First-principles data

Ir in Fm-3m, free-standing 0.68 nm thick (110) film, 5 atomic layers, with 9.5 Cl atoms/nm² adsorbed in an ordered layer on the top face by r2SCAN (remark: this method missed its lab check on elements' work functions; magnetic here, unlike the bulk, perhaps spuriously) → work function Φ averaged over both faces 5.48 eV
single Mg adatom on suspended graphene with a six-atom vacancy formed by removing one hexagonal ring, relaxed adsorbed position, 66 atoms per periodic cell of the sheet by r²SCAN+rVV10 → work function of the face carrying the atom 4.33 eV
cubic CoSi in P2_13, #198, unsupported 0.66-nm-thick nanosheet with (100) faces, made, 12-atomic-layer slab, both surfaces Co/Si-terminated and cut 0.87 Å above the next Co/Si layer, ordered O adlayer on the top surface at 5.2 atoms/nm² by RPBE on rescaled r²SCAN geometries (remark: this method missed its lab check on elements' work functions) → work function Φ averaged over both faces 4.78 eV
atomic Si adlayer on Rh(111), supercell area of 1.01 nm² by rev-vdW-DF2 → surface work function at 7.9 adsorbates/nm² 5.09 eV, average net Bader charge on each adsorbate at 7.9 nm^-2 0.69 e, surface work function at 9.9 adsorbates/nm² 5.16 eV, average net Bader charge on each adsorbate at 9.9 nm^-2 0.56 e, surface work function at 11.9 adsorbates/nm² 5.19 eV, average net Bader charge on each adsorbate at 11.9 nm^-2 0.49 e
an adlayer of CN on Si-terminated Mo5Si3(110), 1.01 nm² cell by rev-vdW-DF2 (remark: the surface itself rearranges; at best metastable in rev-vdW-DF2; lies above a mixture of thinner and denser layers in rev-vdW-DF2) → surface work function at 11.9 adsorbates/nm² 8.37 eV, average net Bader charge on each adsorbate at 11.9 nm^-2 -0.93 e
C2H5/γ-TiAl(110) (Al-terminated), supercell area of 1.37 nm² by rev-vdW-DF2 → surface work function at 0.7 adsorbates/nm² 4.38 eV, average net Bader charge on each adsorbate at 0.7 nm^-2 -0.72 e
cubic CoSi2 in Fm-3m, #225, unsupported 4.91-nm-thick nanosheet with (111) faces, made, atomic layers: 48, termination: Si on Co (both surfaces), as-cut outer layer spacing: 0.77 Å by RPBE on rescaled r²SCAN geometries (remark: this method missed its lab check on elements' work functions) → electron work function 4.99 eV
CN adlayer/HfSi(210) (Si-terminated, b < c < a), supercell area of 1.07 nm² by rev-vdW-DF2 → surface work function at 5.6 adsorbates/nm² 6.12 eV, average net Bader charge on each adsorbate at 5.6 nm^-2 -0.93 e, surface work function at 13.1 adsorbates/nm² 8.05 eV, average net Bader charge on each adsorbate at 13.1 nm^-2 -0.87 e
surface-bound AlCl on the (110) facet of molybdenum, supercell area of 1.12 nm² by rev-vdW-DF2 (remark: lies above a mixture of thinner and denser layers in rev-vdW-DF2) → surface work function at 3.6 adsorbates/nm² 5.29 eV, average net Bader charge on each adsorbate at 3.6 nm^-2 0.31 e
adlayer of Cp on N-terminated ε-TaN(10-11), supercell area of 1.12 nm² by rev-vdW-DF2 (remark: lies above a mixture of thinner and denser layers in rev-vdW-DF2) → surface work function at 2.7 adsorbates/nm² 3.22 eV, average net Bader charge on each adsorbate at 2.7 nm^-2 -0.51 e
orthorhombic TiSi2 in Fddd, #70, free-standing [100] nanowire (d = 0.95 nm), bulk lattice parameters ordered a < b < c, periodic unit Ti8Si16 with 24 atoms by PBEsol on rescaled r²SCAN geometries (remark: this method missed its lab check on elements' work functions; partly reconstructed from the ideal cut) → electron work function 4.12 eV
(110) facet of CoAl, Al/Co-terminated, with adsorbed CH3, supercell area of 0.91 nm² by rev-vdW-DF2 → surface work function at 9.9 adsorbates/nm² 3.97 eV, average net Bader charge on each adsorbate at 9.9 nm^-2 -0.49 e, surface work function at 11.0 adsorbates/nm² 4.17 eV, average net Bader charge on each adsorbate at 11.0 nm^-2 -0.43 e